crystal	functional	remark	result
substrate-free 1L 2H-WS2 with one Nb adatom	HSE06	the same atoms are lower as another defect; not checked against measurements	zero-charge defect formation energy, bcc niobium metal reservoir 4.61 eV
Ag on Mo's site in free-standing monolayer 2H-MoSe2	rev-vdW-DF2	not checked against measurements	neutral formation energy relative to fcc Ag and bcc Mo 5.59 eV